{"formula": "trigonal BaOsGeO6", "sg": "P312, No. 149", "xc": "SCAN0", "theoretical smallest direct gap [eV]": 2.681}